Calculations on H$_2$O + GeF$_3$(GeH$_3$) → GeH$_4$ + GeF$_3$(OH) (in water) (undissociated molecules at 1 mol/L in pure water, no explicit solvent) with DLPNO-CCSD(T)/CBS//B3LYP-D4 plus ωB97M-V/SMD solvation (remark: checked against only a few measurements) yield a free-energy change ΔG from reactants to products at 25 °C of 28.1 kJ/mol. Calculations on C migration by the interstitial mechanism in CoSi (P213) (at the highest saddle for diffusion in three dimensions, C next to 2 Co and 2 Si) with r²SCAN yield a closest C-Co contact of 1.75 Å, a closest C-Si contact of 1.77 Å, a shortest distance from C to any Si site of the undistorted host lattice of 1.35 Å and a jump length of C of 1.76 Å.